Simulation summary

[r2SCAN] HfMg3B4 (space group No. 187): atomic volume = 12.8 Å3/atom
[PBE] La2Fe (space group P42/mnm): atomic volume = 29.5 Å3/atom